Simulation summary

SevenNet-l3i5 (machine-learned potential) predicts that GaAl$_{3}$Sb$_{3}$As (Pmm2, No. 25) (remark: without LO-TO splitting) has a highest Γ-point phonon frequency of 303 cm^-1.

DFT-HSE06 gives Mg$_{2}$Cd$_{3}$SeTe$_{4}$ (R3m, No. 160) (+0.8% biaxial strain parallel to (10-10)) a cell parameter along the c axis of 56.03 Å, a D$_{calc}$ of 4.821 g cm⁻³, a nearest-neighbor distance averaged over all atoms of 2.757 Å, a minimum distance from Cd to its nearest neighbors of 2.738 Å, a longest Cd bond length in the first coordination shell of 2.850 Å and a perpendicular strain ε$_{⊥}$ along the (10-10) normal of -0.766 %.

r2SCAN+D4 gives GaSBr (Pmn21) an enthalpy of formation of -1.01 eV per atom.

DFT-r2SCAN predicts that zinc-blende AlP (F-43m) (-1.6% biaxial strain in the (111) plane) has an a-axis length of 5.430 Å, a D$_{calc}$ of 2.406 g cm⁻³, a nearest-neighbor distance averaged over all atoms of 2.346 Å, a minimum distance from P to its nearest neighbors of 2.346 Å, a longest P bond length in the first coordination shell of 2.366 Å and a perpendicular strain ε$_{⊥}$ along the (111) normal of 0.834 %. Experimentally, unstrained AlP (F-43m) has a = 5.46 Å (300 K). Experimentally, unstrained AlP (cubic, F-43m) has a density of 2.4 g/cm³ (300 K).

DFT-HSE06 predicts that TiTaNbIr (F-43m, No. 216) (remark: doubtful: it includes the strain energy of another functional's geometry) has an enthalpy of formation of -0.57 eV per atom.

DFT-r2SCAN predicts that Cd$_{4}$SnSSe$_{4}$ (R3m, No. 160) has a minimum optical phonon frequency ω$_{min}$ at the Γ point (imaginary modes negative) of 40.16 cm^-1.

B3LYP gives BaSi6N8O (Imm2) a computed E$_{g}$^dir of 6.160 eV.

DFT-r2SCAN predicts that Ta$_{3}$W$_{2}$Mo (Cmm2, No. 35) has a DOS within ~0.2 eV of E$_{F}$ of 0.705 states/eV per atom, a Drude ħω_p (rms average over x, y and z) of 6.980 eV and a ρ$_{0λ}$ averaged over transport directions of 7.324 10⁻¹⁶ Ω m².